Simulation summary

rev-vdW-DF2 predicts that the surface reaction SiF* + H* → HF* + Si* on the Ru(0001) surface (remark: not checked against measurements) has a reaction energy (each species adsorbed separately) of 2.05 eV.